Calculated properties

* InTiZn2 [P4/mmm]: PBEsol+DMFT at 600 K with a fixed double counting, paramagnetic DMFT gap in the paramagnetic phase 0.0 eV, m*/m_DFT from DMFT 1.25, γ_DMFT per f.u. 5.3 mJ/(mol K²), instantaneous on-site magnetic moment m_inst (DMFT) 1.754 μ_B, long-time μ_loc (DMFT) 0.24 μ_B
* O7Ru2Y2 [Fd-3m], u: 5.2, double counting: following, bands: pbesol, kelvin: 600: PBEsol+DMFT at 600 K with U = 5.2 eV, paramagnetic DMFT gap in the paramagnetic phase 0.0 eV, largest long-lived local moment of the paramagnet along a single axis from dynamical mean-field theory 1.69 μ_B, maximum instantaneous local moment along a single axis (DMFT) 2.08 μ_B
* Hf3MnN [Cmcm], double counting: fixed, kelvin: 600: r²SCAN+DMFT at 600 K with a fixed double counting, paramagnetic DMFT gap in the paramagnetic phase 0.0 eV, maximum instantaneous local moment along a single axis (DMFT) 2.23 μ_B
* Ba3Rh [Immm]: PBEsol+DMFT at 600 K with a fixed double counting, paramagnetic DMFT gap in the paramagnetic phase 0.0 eV, m*/m_DFT from DMFT 1.01, γ_DMFT per f.u. 6.7 mJ/(mol K²), maximum instantaneous local moment along a single axis (DMFT) 0.83 μ_B, largest long-lived local moment of the paramagnet along a single axis from dynamical mean-field theory 0.01 μ_B
* AlTi4Zn3 [Pmmm]: PBEsol+DMFT at 600 K with a fixed double counting, paramagnetic DMFT gap in the paramagnetic phase 0.0 eV, m*/m_DFT from DMFT 1.49, γ_DMFT per f.u. 28.0 mJ/(mol K²), maximum instantaneous local moment along a single axis (DMFT) 1.77 μ_B, largest long-lived local moment of the paramagnet along a single axis from dynamical mean-field theory 0.48 μ_B
* O4SnV [Cmmm], double counting: fixed, bands: pbesol, kelvin: 600: PBEsol+DMFT at 600 K with a fixed double counting, paramagnetic DMFT gap in the paramagnetic phase 0.41 eV, largest long-lived local moment of the paramagnet along a single axis from dynamical mean-field theory 1.02 μ_B, maximum instantaneous local moment along a single axis (DMFT) 1.59 μ_B
* Al3Mn [I4/mmm]: r²SCAN+DMFT at 600 K with a fixed double counting, paramagnetic DMFT gap in the paramagnetic phase 0.0 eV, maximum instantaneous local moment along a single axis (DMFT) 2.32 μ_B, largest long-lived local moment of the paramagnet along a single axis from dynamical mean-field theory 1.60 μ_B; vs measured: Al3Mn (phase not stated): band gap 0 eV (metallic, no gap)
* Cr3GaN [P-4m2]: PBEsol+DMFT at 600 K with a fixed double counting, paramagnetic DMFT gap in the paramagnetic phase 0.0 eV, m*/m_DFT from DMFT 3.17, γ_DMFT per f.u. 43.5 mJ/(mol K²), maximum instantaneous local moment along a single axis (DMFT) 2.66 μ_B, largest long-lived local moment of the paramagnet along a single axis from dynamical mean-field theory 1.70 μ_B